CoW4Nb5 (P4/mmm) / r2SCAN (remark: not the ground state; doubtful) / second-order elastic constant C33: 371.3 GPa / second-order elastic constant C44: 47.31 GPa / ν_H: 0.365 / polycrystalline longitudinal elastic wave velocity v_l: 5.060 km s⁻¹ / transverse acoustic velocity v_T in polycrystalline form: 2.331 km s⁻¹ / Debye temperature derived from elastic moduli: 308.1 K
AuInGeSe2S2 (C2), +1.6% uniaxial strain along [100] / PBEsol0 / calculated direct gap E_g,dir: 2.318 eV